Calculated properties

Task: estimate the DFT (PBEsol) result for Pt4CoV5 (space group P4/mmm, #123).
Answer: bulk modulus 266 GPa

Task: estimate the r2SCAN meta-GGA result for Co4MoNbTi6 (space group I4/mmm, #139).
Answer: bulk modulus 178 GPa

Task: estimate the DFT (PBEsol) result for GaNiPdTi (space group F-43m, #216).
Answer: bulk modulus 183 GPa

Q: What does r2SCAN meta-GGA give for Pt4Sc2SiGe (space group Amm2, #38)?
A: The bulk modulus is 181 GPa.

Task: estimate the Stillinger-Weber (force field) result for CdHgZn3Te5 (space group R3m).
Answer: bulk modulus 49 GPa

Q: What does r2SCAN meta-GGA give for Cd3MgS3Se (space group Pmmm, #47)?
A: The bulk modulus is 79 GPa.

Q: What does MACE-MPA-0 (machine-learned potential) give for Al2La8Sb2SeS3 (space group C2/m, #12)?
A: The bulk modulus is 56 GPa.

Task: estimate the r2SCAN meta-GGA result for AlCs2H5 (space group P4/mmm, #123).
Answer: bulk modulus 19 GPa

Task: estimate the DFT (PBEsol) result for SnCaTeO6 (space group P312, #149).
Answer: bulk modulus 101 GPa

Task: estimate the PET-OMAD-S (machine-learned potential) result for Pd5AuPt2 (space group I4/mmm, #139).
Answer: bulk modulus 206 GPa

Q: What does MACE-MPA-0 (machine-learned potential) give for Sc6HfTi3N8 (space group Cm)?
A: The bulk modulus is 162 GPa.

Q: What does rVV10 give for MnCr2O8 (space group P-3)?
A: The bulk modulus is 29 GPa.

Task: estimate the PET-OMAD-S (machine-learned potential) result for Ba2SrAu3In9 (space group Fmm2).
Answer: bulk modulus 50 GPa

Task: estimate the r2SCAN meta-GGA result for Ni15FeMn4 (space group P4/mmm, #123).
Answer: bulk modulus 194 GPa

Task: estimate the PET-OMat-S (machine-learned potential) result for Ca5Zn4Ge (space group P4/mmm).
Answer: bulk modulus 33 GPa

Q: What does rVV10 give for Sn2Hf2S5Se3 (space group Pm, #6)?
A: The bulk modulus is 35 GPa.

Q: What does DFT (PBEsol) give for In4AuNi2 (space group R-3m, #166)?
A: The bulk modulus is 95 GPa.

Q: What does rVV10 give for IrIBr2 (space group C2)?
A: The bulk modulus is 25 GPa.

Task: estimate the SevenNet-l3i5 (machine-learned potential) result for InNaP (space group P-1, #2).
Answer: bulk modulus 27 GPa

Task: estimate the PET-MAD-S 1.6 (machine-learned potential) result for AlHg3Sr2 (space group P-6m2, #187).
Answer: bulk modulus 36 GPa

Q: What does HSE06 hybrid DFT give for InRuZr6Si (space group P-6, #174)?
A: The bulk modulus is 114 GPa.

Task: estimate the DFT (PBEsol) result for GaLaSe2 (space group Pm, #6).
Answer: bulk modulus 66 GPa

Q: What does PET-OMat-S (machine-learned potential) give for PtNi2Rh21 (space group Immm, #71)?
A: The bulk modulus is 239 GPa.

Q: What does r2SCAN meta-GGA give for AlZnNiSc (space group Imm2, #44)?
A: The bulk modulus is 120 GPa.

Task: estimate the DFT (PBEsol) result for Zn2La3Sr (space group P4/mmm, #123).
Answer: bulk modulus 32 GPa

Q: What does DFT (PBEsol) give for Pd8Ir (space group I4/mmm, #139)?
A: The bulk modulus is 222 GPa.

Q: What does DFT (PBEsol) give for AlPdBaSi2 (space group I-4m2, #119)?
A: The bulk modulus is 88 GPa.

Task: estimate the r2SCAN meta-GGA result for Ca3Sn5 (space group Cmcm).
Answer: bulk modulus 40 GPa

Q: What does MACE-MPA-0 (machine-learned potential) give for RuMn4Hf5 (space group P4/mmm, #123)?
A: The bulk modulus is 140 GPa.

Task: estimate the DFT (PBEsol) result for Ag2SrGeSi (space group I4mm, #107).
Answer: bulk modulus 78 GPa

Q: What does Stillinger-Weber (force field) give for Hg2ZnCdSe3Te (space group Cm, #8)?
A: The bulk modulus is 54 GPa.

Task: estimate the HSE06 hybrid DFT result for Ru2LaSi2N (space group I4/mmm, #139).
Answer: bulk modulus 189 GPa